[r²SCAN+rVV10] otherwise H-terminated 3C-SiC(001)-(2×1) surface, reaction SiCl3CH3(g) → SiCl2CH3* + Cl* (dissociative adsorption) at the two atoms of one dimer (bare Si and bare Si), 1.52 nm² cell (remark: this method missed its lab check on barriers): activation barrier (from the adsorbed state) = 0.15 eV, transition-state energy (relative to the separated reactants) = -0.39 eV, reverse barrier = 2.41 eV, overall barrier (largest rise from any state to a later one) = 0.15 eV
[HSE06] an O vacancy with added F near the interface of SiO2 on Si(001) (model 3), 5.6 Å into the amorphous SiO2 from interface 1 (remark: one site in one model; not checked against measurements): binding energy (positive if bound) relative to a free F atom (charge 0 before and after) = 4.38 eV, binding energy (positive if bound) relative to a free F atom (Fermi level at the VBM of Si) = 5.40 eV, binding energy (positive if bound) relative to a free F atom (Fermi level at mid-gap of Si) = 4.84 eV, binding energy (positive if bound) relative to a free F atom (Fermi level at the CBM of Si) = 4.38 eV
[rev-vdW-DF2] fluorine atom adsorbed on the Si/Ti termination of TiSi(210), axes b < c < a, the most weakly bound atom of an adsorbed layer of 10.3 F atoms/nm² (10 per cell), with the others left on the surface, most stable site (remark: metastable, as a structure with a displaced host atom lies lower): largest displacement of a host atom (in the cell, from all its F atoms together) = 0.40 Å, strain energy of the host lattice (in the cell, from all its F atoms together) = 2.49 eV
[r²SCAN] amorphous In-Ga-Zn oxide (In:Ga:Zn = 1:4:1), O atom (bonded to 1 Ga and 3 Zn; to 1 Ga and 2 Zn without the defect; 2.63 Å from the defect) at an O vacancy holding one H (charge -1; as H on metal; the missing O was bonded to 1 In, 1 Ga and 1 Zn; nearest metals Zn at 2.2 Å, Ga at 2.2 Å, In at 2.5 Å, Ga at 2.8 Å and Zn at 3.1 Å) (remark: such values missed their lab check; a learned potential made the glass; it may ionize in a larger cell; metals trap two of the electrons, and in HSE06 such forms are almost never as stable as charge +1): quadrupole coupling C_Q of ¹⁷O = -2.25 MHz, field-gradient asymmetry η = 0.22